First-principles data

When a N substitutional on O in Ba2ZrTiO6 in Fm-3m (doped with 8.33% nitrogen) is calculated with PBEsol, the total spin magnetic moment of the cell is 1 μB and the highest spin moment of any atom is 0.800 μB. We ran PBEsol+D3(BJ) on a neutral vacant Zn site (site 1 of 3) in Cd2Zn3S5 in Cm (30-atom host supercell) (remark: doubtful: the moment doesn't fit the electron count, so bands are partly filled on this k-mesh) and found that its total spin magnetic moment of the cell is 1.556 μB and its highest spin moment of any atom is 0.347 μB. When a K substitutional on Ba (site 1 of 2) in Ba3HfZr2O9 in P4/mmm (1-in-6 replacement) is calculated with PBE (remark: doubtful), the total spin magnetic moment of the cell is 0.264 μB and the highest spin moment of any atom is 0.022 μB. We ran LDA on a neutral vacant C site (6-fold site) in rhombohedral Al4C3 in R-3m (biaxially strained by +1.5% in the (0001) plane, cell of 49 atoms) and found that its total spin magnetic moment of the cell is 2 μB and its highest spin moment of any atom is 0.218 μB. We ran mBJ on a Se substitutional on Cl in Li2ZnCl4 in I41/amd (1-in-16 replacement) (remark: doubtful) and found that its total spin magnetic moment of the cell is 1 μB and its highest spin moment of any atom is 0.618 μB. We ran LDA on a vanadium substitutional on Hf (next to 4 S and 2 Se) in Hf3ZrS5Se3 in Cm (1-in-6 replacement) and found that its total spin magnetic moment of the cell is 1.005 μB and its highest spin moment of any atom is 1.045 μB. When a neutral S-on-Ni antisite defect in NiPS3 in C2/m (30-atom host supercell) is calculated with rev-vdW-DF2, the total spin magnetic moment of the cell is 1.998 μB and the highest spin moment of any atom is 1.068 μB. When a Bi substitutional on Sn in Sn2GeSiO8 in Cmmm (1-in-4 replacement) is calculated with revTPSS (remark: doubtful), the total spin magnetic moment of the cell is 0.040 μB and the highest spin moment of any atom is 0.007 μB. When a Pb substitutional on Li (3-fold site) in Li8SnO6 in R-3 (doped with 6.25% lead) is calculated with PBE, the total spin magnetic moment of the cell is 1 μB and the highest spin moment of any atom is 0.387 μB. When O substituting for N in Ga2Al2NP3 in C2 (1 in 4) is calculated with PBE+D3(BJ) (remark: doubtful), the total spin magnetic moment of the cell is 0.222 μB and the highest spin moment of any atom is 0.032 μB. We ran PBE+D3 on a neutral vacant As site (next to 2 Al and 2 In) in InGaAlAs3 in Imm2 (30-atom host supercell) (remark: doubtful: the moment doesn't fit the electron count, so bands are partly filled on this k-mesh) and found that its total spin magnetic moment of the cell is 0.657 μB and its highest spin moment of any atom is 0.130 μB. We ran rev-vdW-DF2 on a Bi substitutional on Ge in GeS2 in C2/m (1-in-12 replacement) and found that its total spin magnetic moment of the cell is 1 μB and its highest spin moment of any atom is 0.133 μB. We ran rev-vdW-DF2 on a neutral vacant Mo site (site 3 of 3) in WMo3S4Te4 in Pm (24-atom host supercell) (remark: doubtful) and found that its total spin magnetic moment of the cell is 0.445 μB and its highest spin moment of any atom is 0.155 μB. When a neutral vacant Mn site in BaMnO3 in P63mc (30-atom host supercell) is calculated with PBEsol, the total spin magnetic moment of the cell is 11 μB and the highest spin moment of any atom is 2.576 μB. When a Ge substitutional on P (site 1 of 3) in In2Ga2P3As in R3m (doped with 8.33% germanium) is calculated with r²SCAN+rVV10 (remark: doubtful), the total spin magnetic moment of the cell is 0.358 μB and the highest spin moment of any atom is 0.029 μB. When a Nb substitutional on Sn in SnZrS2Se2 in P3m1 (1-in-4 replacement) is calculated with SCAN (remark: doubtful: the moment doesn't fit the electron count, so bands are partly filled on this k-mesh), the total spin magnetic moment of the cell is 0.556 μB and the highest spin moment of any atom is 0.324 μB.